DFT results

## tetragonal In<sub>3</sub>NSb<sub>2</sub> [I-4m2, No. 119], (100) surface plane, 6.3 Å thick film
DFT (PBEsol) results
density of states within about 0.2 eV of the Fermi level: 0.285 states/eV per atom

## hexagonal Ca<sub>3</sub>Sn [P6<sub>3</sub>/mmc, No. 194]
DFT (PBEsol) results
density of states within about 0.2 eV of the Fermi level: 0.332 states/eV per atom
shear modulus (Hill average): 22.56 GPa
Young's modulus (Hill average): 54.87 GPa
elastic constant C11: 56.93 GPa
elastic constant C12: 17.92 GPa
elastic constant C13: 17.35 GPa

## tetragonal Ca<sub>2</sub>AuCu<sub>3</sub>Ge<sub>4</sub> [P-4m2, No. 115], Cu<sub>Ge</sub><sup>×</sup> (site 3 of 3), 30-atom supercell
EV93 results
density of states within about 0.4 eV of the Fermi level: 0.400 states/eV per atom

## orthorhombic HgS [Pmmn, No. 59]
DFT (r2SCAN) results
remark: doubtful
formation energy: -0.1 eV per atom
lab value: HgS (cinnabar (red), P3121): formation enthalpy -13.9 kcal/mol

## tetragonal BaCaSb [P4/nmm, No. 129], (100) surface plane, 12.3 Å thick film
vdW-DF3-opt1 results
density of states within about 0.2 eV of the Fermi level: 1.254 states/eV per atom

## In2Ga3P4Sb [P1], neutral In vacancy (site 1 of 2), 30-atom cell
DFT (LDA) results
calculated gap between filled and empty levels: 0.000 eV

## rhombohedral Ir<sub>3</sub>Cu<sub>2</sub> [R-3m, No. 166]
DFT (PBEsol) results
lattice constant a: 2.674 Å
lattice constant c: 31.95 Å

## Ba2CaAu [P4mm], La substituting for Ba (9-fold site), 1 in 16
rMS-RPBEl results
density of states within about 0.4 eV of the Fermi level: 1.002 states/eV per atom

## tetragonal Y<sub>2</sub>Ir<sub>4</sub>GeSi<sub>3</sub> [P-4m2, No. 115], Si<sub>i</sub><sup>×</sup>, 30-atom supercell, referenced to the pure elements
PET-MAD-S 1.6 (machine-learned potential) results
formation energy: 2.0 eV

## monoclinic Ba<sub>2</sub>GeSe<sub>4</sub> [P2<sub>1</sub>/m, No. 11], Sn<sub>Ge</sub>, 1 out of 4
PET-OMat-S (machine-learned potential) results
substitution energy: 0.0 eV

## orthorhombic Hf<sub>5</sub>ZrMnZn<sub>5</sub> [Imm2, No. 44]
r²SCAN+rVV10 results
remark: doubtful: it includes the strain energy of another functional's geometry
formation energy: -0.2 eV per atom

## orthorhombic Zr<sub>3</sub>RuO [Cmcm, No. 63], (110) surface plane, 9.4 Å thick film
DFT (PBEsol) results
density of states within about 0.2 eV of the Fermi level: 0.790 states/eV per atom

## tetragonal PuMn<sub>2</sub>Si<sub>2</sub> [I4/mmm, No. 139], (100) surface plane, 3.8 Å thick film
PBEsol+SOC results
remark: doubtful
work function: 3.8 eV

## monoclinic Sr<sub>2</sub>ScBiO<sub>6</sub> [P2<sub>1</sub>/c, No. 14]
DFT (PBEsol) results
remark: without LO-TO splitting
highest zone-center phonon: 676 cm⁻¹

## cubic Ca<sub>3</sub>InO [Pm-3m, No. 221]
DFT (r2SCAN) results
lattice constant a: 4.860 Å

## monoclinic HfZr<sub>5</sub>TiN<sub>7</sub> [Cm, No. 8]
v2-sregTM results
density of states within about 0.4 eV of the Fermi level: 0.349 states/eV per atom

## InGa6P4As3 [Cm], neutral P vacancy (site 2 of 4), 42-atom cell
DFT (PBEsol) results
remark: doubtful
net spin moment of the cell: 0.373 μB
largest spin moment on one atom: 0.035 μB

## cubic Ta<sub>4</sub>InSe<sub>4</sub>S<sub>4</sub> [F-43m, No. 216]
PET-MAD-S 1.6 (machine-learned potential) results
shear modulus (Hill average): 18.69 GPa
Young's modulus (Hill average): 51.11 GPa
elastic constant C11: 81.81 GPa
elastic constant C12: 55.20 GPa
elastic constant C44: 23.47 GPa
Poisson's ratio (Hill average): 0.367

## orthorhombic BaHfS<sub>3</sub> [Cmmm, No. 65], Bi<sub>Hf</sub>, 1 out of 6
DFT (r2SCAN) results
lattice constant a: 7.047 Å
lattice constant b: 14.79 Å
lattice constant c: 4.974 Å
mean distance from the doped site to its 6 nearest neighbours: 2.736 Å
change in volume per atom: 3.543 %

## rhombohedral LiCrSe<sub>2</sub> [R-3m, No. 166], (11-20) surface plane, 3.7 Å thick film
HISS results
remark: doubtful: it includes the strain energy of another functional's geometry
surface energy: 0.7 J/m²

## V3Ta2NbC6 [P4mm], neutral V vacancy (site 3 of 3), 48-atom cell, from the pure elements
hybrid DFT (HSE06) results
remark: doubtful: it includes the strain energy of another functional's geometry
formation energy: 4.5 eV

## tetragonal Sc<sub>2</sub>LiGa<sub>2</sub> [P4/mbm, No. 127]
GAM results
remark: doubtful: it relaxed to a cell whose proportions differ from the given one's by over 8%
volume: 19 Å³ per atom

## orthorhombic SrAgZn<sub>2</sub>In [Imm2, No. 44], (100) surface plane, 6.5 Å thick film
DFT (r2SCAN) results
surface energy: 0.8 J/m²

## orthorhombic Ta<sub>2</sub>O<sub>5</sub> [Pmmn, No. 59]
DSH results
calculated widest gap near the Fermi level: 4.919 eV
calculated gap between filled and empty levels: 4.919 eV
lab value: Ta2O5 (phase not stated): band gap 4.0 eV (approximate)